Computed values

r2SCAN+D3(BJ)-ATM gives a neutral Oᵢ center in tetragonal V₂W (space group I4/mmm, No. 139) (supercell of 27 atoms) a density of states within about 0.4 eV of the Fermi energy of 0.909 states/eV per atom. TM gives Al4Si (space group I4/m) (remark: doubtful: it includes the strain energy of another functional's geometry) a ΔE_f of 0.0 eV per atom.